HSE06 predicts that cubic In32BiP31 (space group P-43m, #215) has a computed band gap of 1.24 eV. r²SCAN predicts that the (116) surface of CsBaCaH3S (space group I4mm) has a surface energy of 0.42 J/m². r²SCAN+rVV10 gives monoclinic Nb2PdS6 (space group C2/m, #12) a computed band gap of 0.00 eV. r²SCAN predicts that the (001) surface of Ca3Lu4O9 (space group C2/m) has a surface energy of 1.20 J/m². r²SCAN predicts that the (130) face of orthorhombic TiTa3Si2 (space group F222, #22) has a surface energy of 2.70 J/m². r²SCAN gives cubic Au2In3Sn (space group Pn-3m, #224) a volume of 24.0 Å³ per atom. r²SCAN+rVV10 predicts that tetragonal Zn4As2Se (space group I-42d, #122) has a computed band gap of 1.31 eV. r²SCAN+U+rVV10 predicts that Co2(SeO3)(TeO3) (space group R-3) has an energy of formation of -1.14 eV per atom. r²SCAN predicts that orthorhombic YBi2Cu3O3Se3 (space group Pmmn, #59) has a bulk modulus of 89 GPa. r²SCAN predicts that triclinic Mn13Si2 (space group P-1, #2) has a volume of 13.1 Å³ per atom. r²SCAN gives orthorhombic GaOCl (space group Pca2_1, #29) a mean electron mass of 0.47 electron masses. r²SCAN gives Mg14MnIn (space group P-6m2) a net moment of 0.25 μB per atom. r²SCAN gives the (130) face of orthorhombic Nb2Fe2GeSi (space group Pmc2_1, #26) a work function of 4.36 eV. DD-RSH-CAM with spin-orbit coupling predicts that trigonal SrLu2Ga2OS6 (space group P312, #149) has a computed excess of the least direct gap over the band gap by DD-RSH-CAM of 0.30 eV. r²SCAN gives Zr7Sn2N6 (space group P-3m1) an energy of formation of -1.55 eV per atom. r²SCAN gives the (0001) surface of Hf4TiTa2C6O2 (space group P-3m1) a surface energy of 0.04 J/m². r²SCAN+rVV10, against HSE06's band edges predicts that Si_P in orthorhombic SnP2N4 (space group Cmm2, #35) has a dopant acceptor level above the valence-band top of 0.73 eV and a defect's deepest level, from the nearer band edge of 0.73 eV. r²SCAN gives the (2-1-16) face of rhombohedral Mg2ScSbO6 (space group R-3, #148) a surface energy of 1.32 J/m². r²SCAN+rVV10 predicts that Rb2LaCo4Ge4 (space group I4/mmm) has an energy of formation of -0.24 eV per atom. GGA-PBEsol predicts that cubic Mg3V4Ru8Ge (space group Pm-3m, #221) has an energy of formation of -0.23 eV per atom. GGA-PBEsol gives monoclinic BiRh2Te3 (space group Pc, #7) an energy of formation of -0.41 eV per atom. r²SCAN+rVV10 predicts that rhombohedral Sr3Mg2As2Se2 (space group R-3m, #166) has a net moment of 0.00 μB per atom. r²SCAN gives the (100) face of cubic TiGeF6 (space group P2_13, #198) a surface energy of 0.11 J/m². r²SCAN predicts that cubic Co2Cr3O12 (space group Ia-3d, #230) (spin-unpolarized) has a density of 3.79 g/cm³ and a cohesive energy of 4.70 eV/atom. r²SCANh predicts that Ag32AsO16N15S8 (space group P1) has a volume of 15.5 Å³ per atom. r²SCAN with the RPA's correction gives FeSi-type CoSi a mean energy of a set of vacancies with the RPA's correction of 1.06 eV. r²SCAN gives tetragonal CsFe14Co12Ga4 (space group P4/mmm, #123) a volume of 13.9 Å³ per atom. r²SCAN+rVV10 gives La6Sn6V5S22 (space group P-1) a shear modulus of 26 GPa and a Young's modulus of 67 GPa. r²SCAN+U gives orthorhombic RbFeO3 (space group Pnma, #62) a computed band gap of 0.95 eV. HSE06 with spin-orbit coupling gives trigonal Ca2SnTe3 (space group P-3m1, #164) a computed band gap of 1.56 eV. r²SCAN gives monoclinic BaSc4Zr2GeC4 (space group P2_1/m, #11) (remark: the magnetic order is undecided) a largest atomic moment of 0.05 μB, a magnetisation of 0.05 T and a size of the spin polarisation at Fermi level of 27 %. r²SCAN gives MnTi2O6 (space group Pbcn) (remark: the magnetic order is undecided) a net moment of 0.33 μB per atom.